{"compound": "monoclinic BaSrIn2O5", "space_group": "Cm, monoclinic", "method": "PBE", "energy of mixing from Ba2In2O5 and Sr2In2O5 in the Ima2 structure [meV/atom]": 10.00}